Crystal & Space group & Case & experimental value & Method & Remark & Bulk modulus B$_{0}$ [GPa] \\
\hline
LiNbRhAl & F-43m & - & - & DFT-r2SCAN & - & 161 \\
GeSb$_{4}$Se$_{7}$ & P-3m1 & - & - & BEEF-vdW & - & 18 \\
MgTi$_{3}$Pt$_{4}$ & R-3m & - & - & EAM (force field) & - & 169 \\
Ag$_{2}$CdSiS$_{4}$ & I-42m & - & - & PET-MAD-S 1.6 (machine-learned potential) & - & 60 \\
InAl$_{3}$N$_{3}$P & Cm & - & - & DFT-r2SCAN & - & 102 \\
Cs$_{4}$RbAuO$_{2}$Se & P4/mmm & - & - & DFT-r2SCAN & - & 22 \\
CdHgTiSe$_{4}$ & I-4 & - & - & PET-MAD-S 1.6 (machine-learned potential) & - & 28 \\
W$_{2}$NbAl$_{5}$ & I4/mmm & using the Ti$_{2}$NbAl$_{5}$ cell parameters & - & DFT-PBEsol & - & 151 \\
LiAl$_{2}$IO$_{6}$ & R3 & - & - & PET-OMat-S (machine-learned potential) & - & 115 \\
Co$_{7}$Fe & Imm2 & - & - & MACE-MPA-0 (machine-learned potential) & - & 177 \\
Eu$_{2}$Pd$_{2}$Ag & C2/c & - & - & DFT-PBEsol & - & 71 \\
Mg$_{3}$HgZn$_{3}$O$_{7}$ & R3m & - & - & SevenNet-0 (machine-learned potential) & - & 114 \\
Sr3ZrFe2O9 & P4/mmm & - & - & SevenNet-l3i5 (machine-learned potential) & - & 137 \\
IrPtCu$_{3}$Al$_{5}$ & P4mm & - & - & MACE-MPA-0 (machine-learned potential) & - & 154 \\
Sc3CrN & Pm-3m & - & - & PET-OMat-S (machine-learned potential) & not the ground state & 127 \\
Sr$_{2}$CoB$_{2}$O$_{6}$ & C2/m & - & - & PET-OMat-S (machine-learned potential) & - & 92 \\
NaLaZr$_{2}$O$_{6}$ & P4/mmm & - & - & MACE-MPA-0 (machine-learned potential) & - & 166 \\
rosiaite-type nickel antimonate & P-31m & - & - & PET-OMat-S (machine-learned potential) & - & 125 \\
Ba$_{2}$SrRuO$_{6}$ & Fm-3m & - & - & DFT-r2SCAN & - & 114 \\
V$_{2}$Nb$_{2}$C$_{3}$ & C2/m & - & - & PET-MAD-S 1.6 (machine-learned potential) & - & 230 \\
URuIn$_{5}$ & P4/mmm & - & - & DFT-PBEsol & not the ground state & 93 \\
lanthanum bromide (LaBr$_{3}$) & R-3 & using the YBr$_{3}$ cell parameters & - & r²SCAN+D3(BJ) & - & 17 \\
SnCu2SeS2 & C2/m & - & - & PET-OMat-S (machine-learned potential) & doubtful: it relaxed to a cell whose proportions differ from the given one's by over 8% & 13 \\
MgS & R3m & - & MgS (Fm-3m): bulk modulus = 78.9 GPa & DFT-r2SCAN & - & 60 \\
Hg$_{4}$Cd$_{3}$Se$_{2}$Te$_{5}$ & R3m & - & - & Stillinger-Weber (force field) & - & 45 \\
ScCu$_{2}$TaO$_{6}$ & R3 & - & - & DFT-PBEsol & doubtful & 185 \\
D022 zirconium trialuminide & - & - & - & optB88-vdW & - & 95 \\
HgZn$_{2}$Te$_{3}$ & Imm2 & - & - & PET-OMAD-S (machine-learned potential) & - & 46 \\
TiPt$_{3}$Cu$_{2}$ & Cmmm & - & - & PET-OMAD-S (machine-learned potential) & - & 207 \\
MnFeCoNi$_{5}$ & Amm2 & - & - & DFT-PBEsol & - & 212 \\
MgBi2O6 & P-31m & - & - & DFT-PBEsol & - & 104 \\
CsRbLa$_{2}$O$_{4}$ & P-6m2 & - & - & DFT-PBEsol & - & 71 \\